Calculated properties

Compound & Space group & System & Theory & Result \\
\hline
Ir-Fe-Cu compound Ir$_{3}$Fe$_{3}$Cu$_{2}$ & Cmmm & -1.2% biaxial strain parallel to (001) & PBEsol & maximum first-shell bond length around copper 2.648 Å; lattice strain Δd/d$_{0}$ of the (001) planes 1.367 % \\
lutetium copper oxide (Lu$_{3}$CuO$_{6}$) & P$\bar{1}$ & +1.5% uniaxial strain parallel to [010] & r2SCAN & maximum first-shell bond length around copper 1.893 Å; mean ε$_{trans}$ -0.408 % \\
La2Cu2O5 & Pbam & +1.2% biaxial strain in the (001) plane & r2SCAN & maximum first-shell bond length around copper 1.961 Å; lattice strain Δd/d$_{0}$ of the (001) planes -0.770 % \\
Ru-Cu-Al compound RuCu$_{3}$Al$_{8}$ & C222 & +1.2% biaxial strain parallel to (010) & r2SCAN & maximum first-shell bond length around copper 2.627 Å; lattice strain Δd/d$_{0}$ of the (010) planes -1.256 % \\
NbWPtCu & Pmm2 & - & r2SCAN & maximum first-shell bond length around copper 2.834 Å \\
Na$_{2}$CuSbS$_{4}$ & Amm2 & +1.5% biaxial strain parallel to (001) & r2SCAN & maximum first-shell bond length around copper 2.445 Å; lattice strain Δd/d$_{0}$ of the (001) planes -2.189 % \\
Cu$_{2}$TiSe$_{2}$Te & Imm2 & - & HSE06 & maximum first-shell bond length around copper 2.650 Å \\
Cu2As2O7 & C2/m & -0.8% uniaxial strain along [001] & r2SCAN & maximum first-shell bond length around copper 1.982 Å; mean ε$_{trans}$ 0.260 % \\